PET-OMat-S (machine-learned potential) run on Ru₂PdNi₃GeSi₂ (space group Ama2, No. 40) finished: Hill shear modulus = 75.87 GPa, Young's modulus E in the Hill approximation = 202.8 GPa, highest Gamma-point phonon wavenumber of the calculated cell = 395.9 cm⁻¹, total energy with respect to the Amm2 configuration with 67% unlike-atom pairs = -2.210 meV per atom, ν_VRH = 0.336, longitudinal sound speed in the polycrystalline material = 5.866 km s⁻¹